Formula, Space group, Method, Volume [A^3/atom]
PbNaSeI, R3m, r²SCAN, 31.8
MgCa3BaTe5, Cm, PET-OMAD-S+D3(BJ) (machine-learned potential), 30.5
Hg7S5Se2, R3m, PET-OMAD-S (machine-learned potential), 26.3
TlHGeF6, P1, SevenNet-0 (machine-learned potential), 16.8